Compound	Space group	Case	Theory	Remark	Result
Cd4HgS3Se2	R3m	(010) surface, 8.4 Å film	vdW-DF2	-	ionization energy 5.88 eV
TaRu₃(0001)	R3̄m, #166	8.8 Å film	HSE06	-	calculated band gap 0.00 eV
BaHfWN₄(100)	P2₁/m, #11	10.8 Å film	LDA	-	electron affinity 3.37 eV
PdNi2Si2	P4/mbm	-	mBEEF	-	density of states within about 0.4 eV of the Fermi level 0.161 states/eV per atom
CaYCu₂Ga₄	Amm2, #38	-	SevenNet-l3i5 (machine-learned potential)	-	energy of formation -0.47 eV/atom
Ti₂Ni₂Sn(100)	P4₂/mnm, #136	13.5 Å film	HISS	-	calculated band gap 0.00 eV
Ru₂Pt₃	R3̄m, #166	Au atom occupying a Pt lattice site (next to 12 Pt), 1 in 21	r²SCAN	-	substitution energy 0.34 eV
CoNi2Sn4	C2/m	(110) surface, 3.8 Å film	r²SCAN+rVV10	doubtful	net moment 0.30 μB/atom
VMo₃(010)	Immm, #71	8.7 Å film	r²SCAN	-	mean distance to the nearest neighbour 2.619 Å; distance between the film's outermost nuclei 6.465 Å; shortest distance between two atoms 2.591 Å
Co3Ni	I4/mmm	(100) surface, 3.5 Å film	EAM (force field)	-	surface energy 2.09 J/m2
YMnGeO₅	P1̄, #2	Sb atom occupying a Ge lattice site, 1 in 4	SOGGA11	-	net spin moment of the cell 1 μB; largest spin moment on one atom 4.443 μB
Sc6ZnIn	P4/mmm	neutral B interstitial, 32-atom cell, from the pure elements	r²SCAN	doubtful: the cell, or its vacuum, may be too small for this result	defect formation energy -0.38 eV
PdAu₄Ag₃(100)	I4/mmm, #139	8.1 Å film	vdW-DF-cx	-	density of states within about 0.2 eV of the Fermi level 0.284 states/eV per atom
Rh₂CuAl₈(010)	C2/m, #12	6.8 Å film	HSE06	-	work function 4.39 eV
V₃C(010)	Pnma, #62	6.5 Å film	HSE06	-	work function 4.09 eV
double perovskite Sr2AlTaO6	Fm-3m	Mn substituting for Ta, 1 in 4	MS1	doubtful: the moment doesn't fit the electron count, so bands are partly filled on this k-mesh	net spin moment of the cell 3.549 μB; largest spin moment on one atom 2.660 μB
La₆Sb₂AsTe₃	P1̄, #2	K atom occupying a La lattice site (next to 2 As, 1 Sb and 3 Te), 1 in 18	r²SCAN	-	substitution energy 1.33 eV
LaHCl2	R3m	-	r²SCAN+D3(BJ)	-	energy of formation -2.17 eV/atom
Fr3Cu3As2	R-3m	neutral Cu vacancy, 32-atom cell, from the pure elements	PBEsol	-	defect formation energy 0.53 eV
Ga₃Bi	P6₃/mmc, #194	Sb atom occupying a Bi lattice site, 1 in 6	rMS-RPBEl	doubtful: it includes the strain energy of another functional's geometry	substitution energy -0.20 eV
Ca₂MnSbO₆	P2₁/m, #11	-	LDA	not the ground state	largest spin moment on one atom 3.797 μB
Ca₂MgRh₄As₃	P4̄m2, #115	Si atom occupying an As lattice site (4-fold site), 1 in 12	PBEsol	-	density of states within about 0.4 eV of the Fermi level 0.447 states/eV per atom
Hf₄NO	P2₁/c, #14	-	r²SCAN	-	volume 15.3 Å³/atom
BaPdAg	P6̄m2, #187	Cd atom occupying an Ag lattice site, 1 in 12	HSE06	-	density of states within about 0.4 eV of the Fermi level 0.314 states/eV per atom
YRh₂B₂C(100)	I4/mmm, #139	3.7 Å film	HSEsol	-	work function 4.16 eV
SnSi₄CGe₄	I4̄m2, #119	neutral Si vacancy defect (next to 4 Ge), 50-atom cell	GFN1-xTB (tight binding)	-	density of states within about 0.4 eV of the Fermi level 0.142 states/eV per atom
AgBi3O4Br2	Amm2	neutral O vacancy, 30-atom cell	HSE06	-	calculated widest gap near the Fermi level 1.802 eV; calculated gap between filled and empty levels 1.802 eV
rock-salt BaO	Fm-3m	Si substituting for O, 12.5% Si	WC	-	net spin moment of the cell 2 μB; largest spin moment on one atom 0.872 μB
PdAgO₂(100)	C2/m, #12	17.2 Å film	MS0	-	ionization energy 4.28 eV
Na₂H₆PtO₆	P3̄, #147	2D sheet, 2 layers	HISS+SOC	-	electron affinity 0.75 eV
Sc₆Ge₂PTe₃	C2/m, #12	-	r²SCAN+D3(BJ)-ATM+SOC	-	density of states within about 0.4 eV of the Fermi level 0.267 states/eV per atom
NaTlCl₄	I4₁/a, #88	-	PET-OMAD-S (machine-learned potential)	-	energy of formation -1.08 eV/atom